Computed values

Formula & Symmetry & Case & Theory & Remark & Result \\
\hline
Mo_3 cluster on the clean GaAs(110) surface & - & lowest-energy isomer located, incl. any surface reaction & GGA-PBEsol & the same calculation in r2SCAN+rVV10 missed its lab check; may include a change of the surface itself; an atom lies within the surface; it reacts with the surface, and a lower structure may well be missing & energy gain per atom on clustering of isolated adatoms (positive if clustering is favourable) 0.76 eV \\
gas-phase dissociative ionization e⁻ + Si(NMe2)4 → Si(NMe2)3 + NMe2⁺ (rearranged) + 2 e⁻ & - & - & r2SCAN-D4//ωB97X-D3(BJ) & not checked against measurements & reaction threshold energy from thermochemistry at 0 K 9.80 eV \\
Si-O bond breaking by OH⁻(aq) in SiO$_2$ modeled as a SiF$_3$-OSiH$_3$ cluster & - & microsolvated by 4 extra waters, 1 mol/L etchant, associative route & DLPNO-CCSD(T)/CBS//B3LYP-D4 plus ωB97M-V/SMD solvation & this method missed its lab check; the change with temperature is unreliable & log10 of the reaction rate per bond in 1/s from the Eyring equation at 80 °C with 1 M etchant 1.1 \\
MoS2 & P63/mmc & 2H polytype, in shear on (0001) along [1-100], other stresses relaxed & r2SCAN+rVV10 & - & change in volume when sheared to 5.7% strain 0.6 %; change in volume when sheared to 6.1% strain 0.7 %; change in volume when sheared to 7% strain 0.8 % \\